Calculated properties

Within r2SCANh, GaAl2Sb3 in Cc is found to have a V/N of 29.0 A^3/atom.
Within r2SCAN, ScPtSi2 in Pnma is found to have a formation energy per atom of -0.90 eV/atom.